DFT results

r2SCAN run on tetragonal MgNi2P2 (I4/mmm, no. 139), manganese on the nickel site, 1 in every 10 substituted finished: ΔE_sub = 0.46 eV